First-principles data

magnesium metagermanate ilmenite, -1.5% [1-100] uniaxial strain / optPBE-vdW (remark: doubtful) / harmonic mean of the directional hole effective masses 1.690 m_e
Y2AsPO6 (space group No. 160) / r2SCAN (remark: doubtful) / harmonic mean of the directional hole effective masses 7.371 m_e
LiCd2AlSe4 (space group I-4) / r2SCAN / harmonic mean of the directional hole effective masses 0.472 m_e / Voigt–Reuss–Hill shear modulus 17.85 GPa / polycrystalline Young's modulus (Hill) 47.37 GPa / c11 60.83 GPa / c12 39.94 GPa
arsenic(III) oxide (As2O3) (space group No. 160), -3% [1-100] uniaxial strain / rVV10 (remark: doubtful: it relaxed to a cell whose proportions differ from the given one's by over 8%) / harmonic mean of the directional hole effective masses 1.083 m_e / elastic strain energy 5.622 meV per atom / σ (uniaxial, tension positive) -3.279 GPa
Al3Ga2AsSb4 (space group No. 8), +2% uniaxial deformation along [010], cell otherwise fixed / HLE17 / harmonic mean of the directional hole effective masses 0.121 m_e
InB3N4 (space group No. 38) / mTASK / harmonic mean of the directional hole effective masses 0.668 m_e
Ba3As2S8 (space group No. 164), +1.5% biaxial strain parallel to (0001), zero out-of-plane strain / r2SCAN (remark: doubtful) / harmonic mean of the directional hole effective masses 0.864 m_e
Ag2ZnF4 (space group I4/mmm) / r2SCAN / harmonic mean of the directional hole effective masses 2.226 m_e
BiScPb2O6 (space group No. 225) / LDA (remark: doubtful) / harmonic mean of the directional hole effective masses 1.471 m_e
C16H11ClO (space group No. 1), (001) biaxial strain, ε = -0.5% / r2SCAN+D3(BJ)-ATM / harmonic mean of the directional hole effective masses 2.645 m_e
C12H12N2Te2 (space group No. 2), under 1.5 GPa / r2SCAN+D3(BJ) (remark: doubtful: the cell isn't fully relaxed) / harmonic mean of the directional hole effective masses 1.006 m_e
Sc3BiO6 (space group No. 148) / TASK (remark: doubtful) / harmonic mean of the directional hole effective masses 1.887 m_e
HgLi4P2 (space group No. 166) / PBEsol / harmonic mean of the directional hole effective masses 0.587 m_e
AlAgSiSe4 (space group No. 82) / v2-sregTM / harmonic mean of the directional hole effective masses 0.935 m_e
Sn5Ge3O8 (space group No. 99), +1.5% biaxial strain parallel to (001), zero out-of-plane strain / r2SCAN+rVV10 / harmonic mean of the directional hole effective masses 3.150 m_e / elastic strain energy 4.317 meV per atom / average of the two in-plane principal stresses (tension taken as positive) 3.145 GPa
Sn2Pb3Se2Te3 (space group No. 12) / r2SCAN / harmonic mean of the directional hole effective masses 0.091 m_e / Voigt–Reuss–Hill shear modulus 28.30 GPa / polycrystalline Young's modulus (Hill) 70.44 GPa / Poisson's ratio from the Hill-averaged bulk and shear moduli 0.245 / speed of sound (longitudinal, polycrystalline) 3.375 km/s